Computed values

| Crystal | Symmetry | Case | Method | Result |
|---|---|---|---|---|
| LaNiP | P6_3/mmc | (10-12)-oriented surface | RPBE | non-dissociative N2 adsorption energy with the RPBE functional -0.61 eV; dissociative chemisorption energy of N2 with fragments on neighbouring sites at the RPBE level -0.14 eV |
| ZrCoSn | Pnma | (101) surface | RPBE | non-dissociative N2 adsorption energy with the RPBE functional -0.77 eV |
| Y2Ru2Al | C2/c | (11-1) surface | RPBE | non-dissociative N2 adsorption energy with the RPBE functional -1.17 eV |
| YRu2 | Fd-3m | (111)-oriented surface | RPBE | non-dissociative N2 adsorption energy with the RPBE functional -0.95 eV |